Calculations on a Ga atom (bonded to 4 O; 3.86 Å from the defect) at interstitial H (charge -1; as a hydroxyl; nearest metals Ga at 2.4 Å, Zn at 2.5 Å, Zn at 2.5 Å, In at 2.6 Å and In at 3.1 Å) in low-density amorphous InGaZnO4 (5.24 g/cm³) with r2SCAN (remark: not checked against measurements; a learned potential made the glass; metals trap two of the electrons, and in HSE06 such forms are almost never as stable as charge +1; includes a lasting rearrangement of the glass; without the cell's charged background, about 0.2 eV higher per unit of positive charge; with the core hole its sign may differ) yield an initial-state Ga 1s binding-energy shift (relative to its element's mean in the defect-free film) of -0.39 eV and an initial-state Ga 1s binding-energy shift (relative to the same atom without the defect) of -0.18 eV.